Computed values

Task: estimate the PBEsol ΔSCF on r2SCAN+rVV10 geometries result for a surface Ti atom (bonded to 2 F and 4 O, and to O of the adsorbate; 1.5 Å below the adsorbate-free surface's top heavy atom) beside intact adsorbed HCOOH on fluorinated anatase TiO2(101), with 5.2 terminal F and 5.2 bridging F per nm² (coverage 0.86 per nm²) (remark: its lab check passed, but had no case like this; its calibration, in a metal, may not carry over; functionals disagree widely; less sure for a transition metal in a compound).
Answer: E_B(Ti 2p3/2) (adsorbate-free surface E_vac = 0, calibrated to one experimental line) 465.30 eV